DFT-r2SCAN run on HfIn4Mg3 (space group I4/mmm, no. 139) finished: CIELAB lightness L* = 86, CIELAB a* = 0.00, b* value = -2, chroma (C*ab) = 2
DFT-r2SCAN run on Y6Pd5Ga (space group Cmmm) finished: CIELAB lightness L* = 72, CIELAB a* = 4, b* value = 16, chroma (C*ab) = 16
DFT-r2SCAN run on Ca2Pd4Sn3Zn (space group P-4m2, no. 115) finished: CIELAB lightness L* = 83, CIELAB a* = -2, b* value = 10, chroma (C*ab) = 10
DFT-r2SCAN run on AcO8Pd6Rb (space group Pm-3, no. 200) finished: CIELAB lightness L* = 65, CIELAB a* = -1, b* value = -5, chroma (C*ab) = 5
DFT-r2SCAN run on Au2RhSc (space group I-4m2, no. 119) finished: CIELAB lightness L* = 78, CIELAB a* = 7, b* value = -3, chroma (C*ab) = 8
r²SCAN+rVV10 run on BaZnBi2 (space group I4/mmm) finished: CIELAB lightness L* = 70, CIELAB a* = 0.00, b* value = -13, chroma (C*ab) = 13
DFT-r2SCAN run on LaMg3Zn (space group P2_1/m, no. 11) finished: CIELAB lightness L* = 86, CIELAB a* = -1, b* value = 3, chroma (C*ab) = 3
DFT-r2SCAN run on HfPd9Zn2 (space group P4/mmm, no. 123) finished: CIELAB lightness L* = 83, CIELAB a* = -8, b* value = -3, chroma (C*ab) = 8
DFT-r2SCAN run on Sr3Ni2Si3 (space group Cmcm) finished: CIELAB lightness L* = 70, CIELAB a* = 4, b* value = 3, chroma (C*ab) = 5
DFT-r2SCAN run on H8Zr5 (space group I4/m, no. 87) finished: CIELAB lightness L* = 75, CIELAB a* = 1, b* value = 4, chroma (C*ab) = 4
r²SCAN+rVV10 run on Bi2Cu2ScO4Se2 (space group I4/mmm) finished: CIELAB lightness L* = 56, CIELAB a* = -4, b* value = -5, chroma (C*ab) = 7
DFT-r2SCAN run on Ti4Ga2CN (space group P-3m1) finished: CIELAB lightness L* = 78, CIELAB a* = -4, b* value = 7, chroma (C*ab) = 8
DFT-r2SCAN run on AlLaZn (space group Ima2, no. 46) finished: CIELAB lightness L* = 81, CIELAB a* = 0.00, b* value = -3, chroma (C*ab) = 3
DFT-r2SCAN run on Ca2Ga2Si (space group C2/m, no. 12) finished: CIELAB lightness L* = 75, CIELAB a* = -3, b* value = 1, chroma (C*ab) = 4
DFT-r2SCAN run on B19 MoRh finished: CIELAB lightness L* = 83, CIELAB a* = -1, b* value = -2, chroma (C*ab) = 2
DFT-r2SCAN run on Ta2RuPd6 (space group C2/m) finished: CIELAB lightness L* = 80, CIELAB a* = 0.00, b* value = 0.00, chroma (C*ab) = 0.00